Computed values

crystal & space group & system & theory & mean NN distance [Å] & slab thickness between the outermost nuclei [Å] & shortest interatomic distance d$_{min}$ [Å] \\
\hline
rutile WO2 & P42/mnm & (100) surface, 9.9 Å film & PBEsol & 1.937 & 10.06 & 1.882 \\
(100)-oriented ordered PtGe$_{0.5}$Si$_{0.5}$ surface & Pmn2$_{1}$ & 5.5 Å thin film & PBEsol & 2.405 & 3.827 & 2.363 \\